Simulation summary

tetragonal Al8Eu3GaRu3 in P4/mmm, No. 123 by PBE+U → maximum atom-resolved spin moment 6.670 μ_B
tetragonal CuMn5O8 in I-4m2, No. 119 by PBE+U → lattice constant a 5.898 Å, unit cell dimension c 9.218 Å
Ta3W4Ag in Pm, +1% uniaxial strain along [010], other dimensions held by DFT-PBE → density of states N(E) averaged over approximately E_F ± 0.2 eV 0.715 states/eV per atom, strain energy 1.634 meV atom⁻¹, tension-positive uniaxial stress 3.212 GPa
hexagonal GePd4Si in P-6m2, No. 187 by WC → density of states N(E) averaged over approximately E_F ± 0.2 eV 0.472 states/eV per atom